Relaxed structures from a DFT study of interstitial Li at the Si core of the Frank partial of vacancy type in SiC (P63mc)

They can include metastable forms and reference structures, such as a clean host or a free molecule. Learned potentials proposed many of the starting structures, and made any amorphous part.

The defect in the perfect supercell (C384LiSi384), relaxed in r2SCAN:
769
Lattice="15.992 -20.1532 0 15.992 20.1532 0 0 0 12.3107" pbc="T T T"
C 17.769 -15.736 0.002
Si 15.992 -15.111 0.001
C 10.661 -13.226 0
C 15.992 -13.226 0
C 21.323 -13.227 0
Si 14.215 -12.593 0
Si 19.547 -12.594 0
C 10.662 -8.189 0
C 15.992 -8.188 0
C 21.322 -8.189 -0.001
Si 7.11 -7.56 0
Si 12.439 -7.558 0
Si 17.768 -7.557 0
Si 23.098 -7.559 0
C 7.11 -5.665 0.001
C 12.438 -5.663 0.001
C 17.768 -5.663 0.001
C 23.097 -5.664 0.001
Si 5.336 -5.043 0
Si 10.663 -5.04 0.001
Si 15.991 -5.039 0.001
Si 21.32 -5.04 0.001
Si 26.648 -5.043 0.001
C 10.663 -3.151 0.001
C 15.992 -3.151 0
C 21.321 -3.151 0
Si 8.889 -2.52 0
Si 14.216 -2.52 0
Si 19.544 -2.52 -0.001
Si 10.664 -0.001 -0.001
C 5.332 1.888 0
C 10.662 1.887 0
C 15.992 1.887 -0.001
C 21.322 1.888 -0.001
Si 7.111 2.519 0
Si 12.439 2.518 0
Si 17.768 2.518 -0.001
Si 23.097 2.519 -0.001
C 7.107 4.413 0.002
C 12.438 4.413 0.001
C 17.768 4.413 0.001
C 23.098 4.413 0.001
C 28.428 4.417 0.001
Si 5.332 5.039 0.001
Si 10.661 5.037 0.001
Si 15.991 5.036 0.001
Si 21.321 5.037 0.001
Si 26.649 5.041 0.001
C 10.661 6.925 0
C 15.992 6.925 0
C 21.322 6.926 0
Si 8.885 7.556 0
Si 14.215 7.555 0
Si 19.546 7.556 0
Si 24.875 7.558 0
C 10.66 11.963 -0.001
C 15.992 11.963 0
C 21.325 11.962 -0.001
Si 12.436 12.59 0
Si 17.77 12.59 -0.001
C 12.435 14.489 0.002
C 17.769 14.49 0.003
Si 15.991 15.105 0.003
C 15.988 17.011 0.006
Si 15.103 -17.626 1.539
C 15.102 -15.738 1.541
Si 13.324 -15.111 1.54
Si 18.659 -15.11 1.541
C 13.326 -13.226 1.539
C 18.658 -13.225 1.539
Si 11.549 -12.594 1.539
Si 16.881 -12.593 1.539
C 11.551 -10.701 1.537
C 16.881 -10.701 1.537
C 22.212 -10.702 1.537
Si 7.997 -10.078 1.538
Si 13.327 -10.076 1.538
Si 18.658 -10.076 1.538
C 7.997 -8.19 1.539
C 13.327 -8.189 1.539
C 18.657 -8.189 1.538
C 23.987 -8.19 1.538
Si 9.774 -7.558 1.539
Si 15.104 -7.557 1.539
Si 20.433 -7.558 1.538
Si 25.763 -7.56 1.539
C 9.774 -5.664 1.54
C 15.103 -5.663 1.54
C 20.433 -5.663 1.54
C 25.763 -5.664 1.541
Si 7.999 -5.041 1.54
Si 13.327 -5.039 1.54
Si 18.656 -5.039 1.54
Si 23.984 -5.041 1.54
C 2.711 -3.172 1.54
C 8 -3.152 1.54
C 13.328 -3.151 1.539
C 18.657 -3.151 1.538
C 23.986 -3.151 1.538
C 29.324 -3.143 1.538
Si 6.227 -2.52 1.539
Si 11.552 -2.52 1.539
Si 16.88 -2.52 1.538
Si 22.207 -2.52 1.538
Si 27.532 -2.519 1.538
C 0.894 -0.631 1.535
C 6.222 -0.626 1.537
C 11.552 -0.625 1.538
C 16.881 -0.625 1.537
C 22.21 -0.625 1.536
C 27.525 -0.623 1.535
Si 2.678 0.003 1.536
Si 8.001 -0.001 1.538
Si 13.328 -0.001 1.538
Si 18.657 -0.001 1.537
Si 23.984 0 1.536
Si 29.262 0.04 1.535
C 2.665 1.888 1.539
C 7.997 1.887 1.539
C 13.327 1.887 1.538
C 18.657 1.888 1.538
C 23.987 1.888 1.538
C 29.314 1.902 1.538
Si 4.447 2.521 1.539
Si 9.775 2.519 1.539
Si 15.104 2.518 1.539
Si 20.433 2.519 1.538
Si 25.76 2.522 1.538
C 4.441 4.414 1.541
C 9.773 4.413 1.54
C 15.103 4.413 1.54
C 20.433 4.413 1.54
C 25.763 4.414 1.54
Si 7.997 5.037 1.54
Si 13.326 5.036 1.54
Si 18.656 5.037 1.54
Si 23.985 5.038 1.54
C 7.996 6.926 1.539
C 13.327 6.925 1.539
C 18.657 6.926 1.539
C 23.988 6.926 1.539
Si 6.22 7.557 1.539
Si 11.55 7.555 1.539
Si 16.881 7.555 1.539
Si 22.211 7.556 1.538
C 11.55 9.451 1.537
C 16.882 9.451 1.537
C 22.212 9.451 1.537
Si 7.996 10.075 1.537
Si 13.327 10.072 1.537
Si 18.659 10.073 1.537
C 13.326 11.963 1.538
C 18.659 11.964 1.539
Si 15.103 12.589 1.539
Si 20.44 12.588 1.539
C 15.102 14.488 1.542
C 20.442 14.482 1.541
Si 13.325 15.104 1.541
Si 18.671 15.091 1.541
Si 16.97 17.576 1.539
Li 15.106 18.747 1.535
C 15.995 -18.25 3.081
Si 17.779 -17.624 3.08
C 17.769 -15.736 3.08
Si 15.992 -15.111 3.08
C 10.661 -13.226 3.078
C 15.992 -13.226 3.078
C 21.323 -13.227 3.078
Si 14.215 -12.593 3.078
Si 19.547 -12.594 3.078
C 8.885 -10.701 3.076
C 14.216 -10.701 3.076
C 19.547 -10.701 3.076
Si 10.662 -10.077 3.076
Si 15.993 -10.076 3.076
Si 21.323 -10.077 3.076
C 10.662 -8.189 3.078
C 15.992 -8.188 3.077
C 21.322 -8.189 3.077
Si 7.11 -7.56 3.078
Si 12.439 -7.557 3.078
Si 17.768 -7.557 3.077
Si 23.098 -7.559 3.077
C 7.11 -5.665 3.08
C 12.438 -5.663 3.079
C 17.768 -5.663 3.079
C 23.097 -5.664 3.079
Si 5.336 -5.043 3.081
Si 10.662 -5.04 3.079
Si 15.991 -5.039 3.079
Si 21.32 -5.04 3.078
Si 26.648 -5.043 3.079
C 5.34 -3.153 3.081
C 10.663 -3.151 3.078
C 15.992 -3.151 3.078
C 21.321 -3.151 3.077
C 26.652 -3.151 3.078
Si 3.574 -2.521 3.089
Si 8.889 -2.52 3.079
Si 14.216 -2.52 3.078
Si 19.544 -2.52 3.077
Si 24.87 -2.52 3.077
C 3.556 -0.627 3.075
C 8.887 -0.625 3.076
C 14.216 -0.625 3.076
C 19.546 -0.625 3.076
C 24.873 -0.625 3.076
C 30.208 -0.631 3.076
Si 0.031 0.04 3.123
Si 5.338 0 3.076
Si 10.664 -0.001 3.076
Si 15.993 -0.001 3.076
Si 21.321 -0.001 3.076
Si 26.641 0.003 3.081
C 5.332 1.888 3.078
C 10.662 1.887 3.078
C 15.992 1.887 3.077
C 21.322 1.888 3.077
C 26.651 1.889 3.077
Si 7.111 2.519 3.078
Si 12.439 2.518 3.078
Si 17.768 2.518 3.077
Si 23.097 2.519 3.077
Si 28.423 2.529 3.083
C 7.107 4.413 3.079
C 12.438 4.413 3.079
C 17.768 4.413 3.079
C 23.098 4.413 3.079
C 28.428 4.417 3.081
Si 5.332 5.039 3.079
Si 10.661 5.036 3.079
Si 15.991 5.036 3.079
Si 21.321 5.037 3.079
Si 26.649 5.041 3.079
C 10.661 6.925 3.078
C 15.992 6.925 3.078
C 21.322 6.926 3.078
Si 8.885 7.556 3.078
Si 14.215 7.555 3.078
Si 19.546 7.556 3.078
Si 24.875 7.558 3.078
C 8.885 9.451 3.076
C 14.216 9.451 3.076
C 19.547 9.451 3.076
Si 10.661 10.073 3.076
Si 15.993 10.072 3.076
Si 21.325 10.073 3.077
C 10.66 11.963 3.077
C 15.992 11.963 3.078
C 21.325 11.962 3.079
Si 12.436 12.59 3.077
Si 17.77 12.59 3.079
C 12.435 14.489 3.08
C 17.769 14.49 3.08
Si 15.991 15.104 3.079
C 15.989 17.01 3.072
Si 14.171 17.576 3.151
Si 15.101 -17.624 4.624
C 15.102 -15.735 4.62
Si 13.324 -15.11 4.62
Si 18.659 -15.112 4.62
C 13.326 -13.225 4.617
C 18.658 -13.226 4.617
Si 11.549 -12.594 4.617
Si 16.881 -12.594 4.617
C 11.551 -10.701 4.615
C 16.881 -10.701 4.615
C 22.212 -10.702 4.615
Si 7.997 -10.078 4.616
Si 13.327 -10.076 4.615
Si 18.658 -10.076 4.615
C 7.997 -8.19 4.617
C 13.327 -8.189 4.616
C 18.657 -8.189 4.616
C 23.987 -8.19 4.616
Si 9.774 -7.558 4.617
Si 15.104 -7.557 4.616
Si 20.433 -7.558 4.616
Si 25.763 -7.561 4.616
C 9.774 -5.664 4.618
C 15.103 -5.663 4.618
C 20.433 -5.663 4.617
C 25.762 -5.665 4.618
Si 7.999 -5.04 4.619
Si 13.327 -5.039 4.618
Si 18.655 -5.039 4.617
Si 23.984 -5.041 4.618
C 2.667 -3.151 4.617
C 8 -3.151 4.618
C 13.328 -3.151 4.617
C 18.656 -3.151 4.616
C 23.985 -3.152 4.616
Si 6.227 -2.52 4.62
Si 11.552 -2.52 4.617
Si 16.88 -2.52 4.616
Si 22.207 -2.52 4.616
Si 27.522 -2.521 4.624
C 0.9 -0.623 4.627
C 6.222 -0.626 4.614
C 11.552 -0.625 4.615
C 16.881 -0.625 4.615
C 22.21 -0.625 4.614
C 27.543 -0.627 4.612
Si 2.68 0.003 4.62
Si 8.001 -0.001 4.615
Si 13.328 -0.001 4.615
Si 18.657 -0.001 4.615
Si 23.983 0 4.616
Si 29.314 0.003 4.62
C 2.668 1.889 4.617
C 7.997 1.887 4.617
C 13.327 1.887 4.616
C 18.657 1.888 4.616
C 23.986 1.888 4.616
C 29.319 1.888 4.614
Si 4.447 2.522 4.618
Si 9.775 2.519 4.617
Si 15.104 2.518 4.616
Si 20.433 2.519 4.616
Si 25.76 2.521 4.617
C 4.442 4.414 4.619
C 9.773 4.413 4.618
C 15.103 4.413 4.618
C 20.433 4.413 4.617
C 25.763 4.414 4.618
Si 7.997 5.037 4.618
Si 13.326 5.036 4.617
Si 18.656 5.037 4.617
Si 23.985 5.038 4.618
C 7.996 6.925 4.617
C 13.327 6.925 4.617
C 18.657 6.926 4.617
C 23.988 6.926 4.617
Si 6.22 7.557 4.617
Si 11.55 7.555 4.616
Si 16.881 7.555 4.616
Si 22.211 7.556 4.617
C 11.55 9.45 4.615
C 16.882 9.451 4.615
C 22.212 9.451 4.615
Si 7.996 10.074 4.615
Si 13.327 10.072 4.615
Si 18.659 10.073 4.615
C 13.326 11.963 4.616
C 18.658 11.964 4.617
Si 15.104 12.59 4.617
Si 20.436 12.593 4.617
C 15.101 14.489 4.62
C 20.434 14.489 4.619
Si 13.318 15.09 4.629
Si 18.66 15.111 4.62
Si 16.886 17.635 4.622
C 29.295 -3.172 4.652
C 15.993 -18.263 6.156
Si 17.772 -17.631 6.157
C 17.768 -15.738 6.157
Si 15.992 -15.111 6.158
C 10.661 -13.227 6.155
C 15.992 -13.225 6.156
C 21.323 -13.227 6.156
Si 14.215 -12.593 6.156
Si 19.547 -12.594 6.156
C 8.886 -10.702 6.154
C 14.216 -10.701 6.154
C 19.547 -10.701 6.154
Si 10.662 -10.077 6.154
Si 15.993 -10.076 6.154
Si 21.323 -10.078 6.154
C 10.662 -8.189 6.155
C 15.992 -8.188 6.155
C 21.322 -8.189 6.155
Si 7.109 -7.559 6.156
Si 12.439 -7.557 6.155
Si 17.769 -7.557 6.155
Si 23.098 -7.559 6.155
C 7.108 -5.664 6.157
C 12.438 -5.663 6.157
C 17.768 -5.663 6.156
C 23.097 -5.664 6.156
Si 5.333 -5.041 6.158
Si 10.662 -5.039 6.157
Si 15.991 -5.039 6.156
Si 21.319 -5.04 6.156
Si 26.646 -5.045 6.158
C 5.333 -3.151 6.156
C 10.663 -3.151 6.156
C 15.992 -3.151 6.155
C 21.32 -3.151 6.154
C 26.645 -3.154 6.159
Si 3.559 -2.52 6.158
Si 8.889 -2.52 6.156
Si 14.216 -2.52 6.155
Si 19.543 -2.52 6.154
Si 24.868 -2.521 6.156
C 3.56 -0.625 6.155
C 8.887 -0.625 6.154
C 14.216 -0.625 6.154
C 19.546 -0.625 6.153
C 24.876 -0.626 6.152
C 30.209 -0.627 6.151
Si 0.002 0.004 6.161
Si 5.338 0 6.155
Si 10.665 -0.001 6.154
Si 15.993 -0.001 6.154
Si 21.321 -0.001 6.154
Si 26.65 0.001 6.154
C 5.333 1.888 6.156
C 10.662 1.887 6.155
C 15.992 1.887 6.155
C 21.322 1.888 6.154
C 26.652 1.888 6.154
Si 7.111 2.519 6.156
Si 12.439 2.518 6.155
Si 17.768 2.518 6.155
Si 23.097 2.519 6.155
Si 28.427 2.521 6.156
C 7.107 4.413 6.157
C 12.438 4.413 6.156
C 17.768 4.413 6.156
C 23.098 4.413 6.157
C 28.429 4.414 6.157
Si 5.332 5.039 6.157
Si 10.661 5.036 6.156
Si 15.991 5.036 6.156
Si 21.321 5.037 6.156
Si 26.651 5.039 6.157
C 10.661 6.925 6.155
C 15.992 6.925 6.155
C 21.322 6.926 6.155
Si 8.885 7.556 6.155
Si 14.215 7.555 6.155
Si 19.546 7.556 6.155
Si 24.876 7.557 6.155
C 14.216 9.45 6.153
C 8.884 9.45 6.154
C 19.547 9.451 6.154
Si 10.661 10.072 6.154
Si 15.993 10.072 6.154
Si 21.324 10.074 6.154
C 10.659 11.961 6.155
C 15.992 11.963 6.155
C 21.323 11.964 6.155
Si 12.434 12.586 6.158
Si 17.77 12.592 6.156
C 12.431 14.48 6.163
C 17.768 14.489 6.158
Si 15.992 15.11 6.159
C 15.991 17.002 6.155
Si 14.215 17.631 6.169
Si 15.103 -17.629 7.694
C 15.102 -15.738 7.696
Si 13.325 -15.113 7.696
Si 18.658 -15.113 7.696
C 13.326 -13.226 7.694
C 18.658 -13.226 7.695
Si 11.549 -12.595 7.694
Si 16.881 -12.593 7.694
C 11.551 -10.701 7.693
C 16.881 -10.7 7.693
C 22.211 -10.702 7.693
Si 7.997 -10.078 7.693
Si 13.327 -10.076 7.693
Si 18.658 -10.076 7.693
C 7.997 -8.189 7.694
C 13.327 -8.188 7.694
C 18.657 -8.189 7.694
C 23.986 -8.19 7.693
Si 9.774 -7.558 7.694
Si 15.104 -7.557 7.694
Si 20.433 -7.558 7.694
Si 25.761 -7.562 7.694
C 9.773 -5.664 7.696
C 15.103 -5.663 7.695
C 20.432 -5.664 7.695
C 25.759 -5.667 7.696
Si 7.997 -5.04 7.696
Si 13.327 -5.039 7.695
Si 18.655 -5.039 7.695
Si 23.982 -5.041 7.695
C 2.666 -3.151 7.695
C 7.998 -3.151 7.695
C 13.328 -3.151 7.695
C 18.656 -3.151 7.694
C 23.982 -3.152 7.693
C 29.313 -3.155 7.694
Si 6.224 -2.52 7.695
Si 11.552 -2.52 7.694
Si 16.88 -2.52 7.694
Si 22.206 -2.52 7.693
Si 27.535 -2.521 7.693
C 0.893 -0.625 7.69
C 6.224 -0.625 7.692
C 11.552 -0.625 7.693
C 16.881 -0.625 7.692
C 22.211 -0.625 7.692
C 27.542 -0.626 7.691
Si 2.672 0.002 7.692
Si 8.001 -0.001 7.693
Si 13.328 -0.001 7.693
Si 18.657 -0.001 7.692
Si 23.985 0 7.691
Si 29.316 0.002 7.691
C 2.667 1.888 7.694
C 7.998 1.887 7.694
C 13.327 1.887 7.694
C 18.657 1.888 7.693
C 23.987 1.888 7.693
C 29.319 1.888 7.693
Si 4.446 2.52 7.694
Si 9.775 2.519 7.694
Si 15.104 2.518 7.694
Si 20.432 2.519 7.693
Si 25.762 2.52 7.693
C 4.442 4.414 7.696
C 9.773 4.413 7.696
C 15.103 4.413 7.695
C 20.433 4.413 7.695
C 25.763 4.414 7.696
Si 7.997 5.037 7.696
Si 13.326 5.036 7.695
Si 18.656 5.037 7.695
Si 23.985 5.038 7.695
C 7.996 6.925 7.694
C 13.327 6.925 7.694
C 18.657 6.926 7.694
C 23.988 6.926 7.694
Si 6.22 7.557 7.694
Si 11.55 7.555 7.694
Si 16.881 7.555 7.694
Si 22.211 7.557 7.694
C 11.55 9.45 7.692
C 16.881 9.451 7.692
C 22.212 9.451 7.693
Si 7.996 10.074 7.693
Si 13.327 10.07 7.693
Si 18.659 10.074 7.693
C 13.327 11.96 7.694
C 18.658 11.964 7.694
Si 15.103 12.591 7.694
Si 20.436 12.594 7.695
C 15.101 14.488 7.697
C 20.434 14.489 7.696
Si 13.323 15.106 7.696
Si 18.659 15.112 7.696
Si 16.885 17.633 7.694
C 15.992 -18.263 9.231
Si 17.772 -17.631 9.232
C 17.768 -15.738 9.235
Si 15.992 -15.111 9.233
C 10.661 -13.227 9.233
C 15.992 -13.225 9.233
C 21.323 -13.227 9.233
Si 14.215 -12.593 9.232
Si 19.547 -12.594 9.233
C 8.886 -10.702 9.231
C 14.216 -10.701 9.231
C 19.547 -10.701 9.231
Si 10.662 -10.077 9.232
Si 15.993 -10.076 9.232
Si 21.323 -10.078 9.232
C 10.662 -8.189 9.233
C 15.992 -8.188 9.233
C 21.322 -8.189 9.232
Si 7.109 -7.559 9.233
Si 12.439 -7.557 9.233
Si 17.769 -7.557 9.233
Si 23.098 -7.559 9.233
C 7.108 -5.664 9.235
C 12.438 -5.663 9.234
C 17.768 -5.663 9.234
C 23.097 -5.664 9.235
Si 5.333 -5.041 9.234
Si 10.663 -5.039 9.234
Si 15.991 -5.039 9.234
Si 21.319 -5.04 9.234
Si 26.646 -5.045 9.233
C 5.333 -3.151 9.234
C 10.663 -3.151 9.233
C 15.992 -3.151 9.233
C 21.32 -3.151 9.233
C 26.644 -3.154 9.228
Si 3.559 -2.52 9.231
Si 8.889 -2.52 9.233
Si 14.216 -2.52 9.233
Si 19.543 -2.52 9.232
Si 24.868 -2.521 9.23
C 3.56 -0.625 9.228
C 8.887 -0.625 9.232
C 14.216 -0.625 9.232
C 19.546 -0.625 9.231
C 24.876 -0.626 9.23
C 30.209 -0.627 9.229
Si 0.002 0.004 9.22
Si 5.338 0 9.23
Si 10.665 -0.001 9.232
Si 15.993 -0.001 9.232
Si 21.321 -0.001 9.23
Si 26.65 0.001 9.228
C 5.333 1.888 9.233
C 10.662 1.887 9.233
C 15.992 1.887 9.232
C 21.322 1.888 9.232
C 26.652 1.888 9.232
Si 7.111 2.519 9.233
Si 12.439 2.518 9.233
Si 17.768 2.518 9.232
Si 23.097 2.519 9.232
Si 28.427 2.521 9.231
C 7.107 4.413 9.235
C 12.438 4.413 9.234
C 17.768 4.413 9.234
C 23.098 4.413 9.234
C 28.429 4.414 9.235
Si 5.332 5.039 9.234
Si 10.661 5.036 9.234
Si 15.991 5.036 9.234
Si 21.321 5.037 9.234
Si 26.651 5.039 9.234
C 10.661 6.925 9.233
C 15.992 6.925 9.233
C 21.322 6.926 9.233
Si 8.885 7.556 9.233
Si 14.215 7.555 9.233
Si 19.546 7.556 9.233
Si 24.876 7.557 9.233
C 14.216 9.45 9.232
C 8.884 9.45 9.231
C 19.547 9.451 9.231
Si 10.661 10.072 9.231
Si 15.993 10.072 9.232
Si 21.324 10.074 9.232
C 10.659 11.961 9.232
C 15.992 11.963 9.233
C 21.323 11.964 9.233
Si 12.434 12.586 9.231
Si 17.77 12.593 9.233
C 12.431 14.481 9.23
C 17.767 14.49 9.236
Si 15.992 15.11 9.234
C 15.991 17.002 9.234
Si 14.215 17.631 9.217
C 29.294 -3.172 10.735
Si 15.101 -17.624 10.764
C 15.102 -15.735 10.773
Si 13.324 -15.11 10.772
Si 18.659 -15.112 10.772
C 13.326 -13.225 10.772
C 18.658 -13.226 10.772
Si 11.549 -12.594 10.771
Si 16.881 -12.594 10.771
C 11.551 -10.701 10.77
C 16.881 -10.701 10.77
C 22.212 -10.702 10.77
Si 7.997 -10.078 10.77
Si 13.327 -10.076 10.77
Si 18.658 -10.076 10.77
C 7.997 -8.19 10.771
C 13.327 -8.189 10.772
C 18.657 -8.189 10.771
C 23.987 -8.19 10.771
Si 9.774 -7.558 10.772
Si 15.104 -7.557 10.772
Si 20.433 -7.558 10.772
Si 25.763 -7.561 10.771
C 9.774 -5.664 10.773
C 15.103 -5.663 10.773
C 20.433 -5.663 10.773
C 25.762 -5.665 10.774
Si 7.999 -5.04 10.773
Si 13.327 -5.039 10.773
Si 18.656 -5.039 10.773
Si 23.984 -5.041 10.773
C 2.667 -3.151 10.773
C 8 -3.151 10.772
C 13.328 -3.151 10.772
C 18.656 -3.151 10.772
C 23.985 -3.152 10.771
Si 6.227 -2.52 10.77
Si 11.552 -2.52 10.772
Si 16.88 -2.52 10.772
Si 22.207 -2.52 10.771
Si 27.521 -2.521 10.762
C 0.9 -0.623 10.753
C 6.222 -0.626 10.77
C 11.552 -0.625 10.771
C 16.881 -0.625 10.77
C 22.21 -0.625 10.769
C 27.543 -0.627 10.769
Si 2.68 0.003 10.763
Si 8.001 -0.001 10.77
Si 13.328 -0.001 10.771
Si 18.657 -0.001 10.77
Si 23.983 0 10.767
Si 29.314 0.003 10.761
C 2.668 1.889 10.771
C 7.997 1.887 10.772
C 13.327 1.887 10.772
C 18.657 1.888 10.771
C 23.986 1.888 10.77
C 29.319 1.888 10.772
Si 4.447 2.521 10.771
Si 9.775 2.519 10.772
Si 15.104 2.518 10.772
Si 20.433 2.519 10.771
Si 25.76 2.521 10.769
C 4.442 4.414 10.774
C 9.773 4.413 10.773
C 15.103 4.413 10.773
C 20.433 4.413 10.773
C 25.763 4.414 10.773
Si 7.997 5.037 10.773
Si 13.326 5.036 10.773
Si 18.656 5.037 10.773
Si 23.985 5.038 10.773
C 7.996 6.925 10.772
C 13.327 6.925 10.772
C 18.657 6.926 10.772
C 23.988 6.926 10.772
Si 6.22 7.557 10.772
Si 11.55 7.555 10.772
Si 16.881 7.555 10.771
Si 22.211 7.556 10.771
C 11.55 9.45 10.77
C 16.882 9.451 10.77
C 22.212 9.451 10.77
Si 7.996 10.074 10.77
Si 13.327 10.072 10.77
Si 18.659 10.073 10.77
C 13.326 11.963 10.771
C 18.658 11.964 10.772
Si 15.104 12.59 10.771
Si 20.436 12.593 10.772
C 15.101 14.489 10.774
C 20.434 14.489 10.774
Si 13.317 15.09 10.763
Si 18.66 15.111 10.772
Si 16.886 17.635 10.766
Si 14.17 17.576 12.235
C 15.995 -18.25 12.306
Si 17.778 -17.624 12.309
C 8.885 -10.701 12.309
C 14.216 -10.701 12.309
C 19.547 -10.701 12.309
Si 10.662 -10.077 12.309
Si 15.993 -10.076 12.309
Si 21.323 -10.077 12.309
C 5.34 -3.153 12.309
C 26.651 -3.151 12.309
Si 3.574 -2.521 12.3
Si 24.87 -2.52 12.309
C 3.556 -0.627 12.308
C 8.887 -0.625 12.309
C 14.216 -0.625 12.309
C 19.546 -0.625 12.309
C 24.873 -0.625 12.306
C 30.208 -0.632 12.304
Si 0.031 0.04 12.258
Si 5.338 0 12.309
Si 15.993 -0.001 12.309
Si 21.321 -0.001 12.308
Si 26.641 0.003 12.302
C 26.651 1.889 12.308
Si 28.423 2.529 12.304
C 8.885 9.451 12.309
C 14.216 9.451 12.309
C 19.547 9.451 12.309
Si 10.661 10.073 12.309
Si 15.993 10.072 12.309
Si 21.325 10.073 12.309
